elementary step HCOOH* → CHOH* + O* over Ru(0001) in the presence of 1.3 adsorbed PhEt molecules per nm², 1.59 nm² cell, PhEt: ethylbenzene
functional: harmonic transition-state theory on r²SCAN+rVV10//rev-vdW-DF2
remark: the same calculation in rev-vdW-DF2 missed its lab check on clean surfaces' barriers
decadic logarithm of the forward rate coefficient in s⁻¹ at 200 °C: 7.6
decadic logarithm of the forward rate coefficient in s⁻¹ at 300 °C: 8.4
decadic logarithm of the forward rate coefficient in s⁻¹ at 400 °C: 8.9